monoclinic SrCaSb2O2Se3 [Cm]
functional: PBEsol
remark: doubtful: the cell and its end members may not have kept one structure
energy of mixing from Ca2Sb2O2Se3 and Sr2Sb2O2Se3 in the C2/m structure: 2.811 meV/atom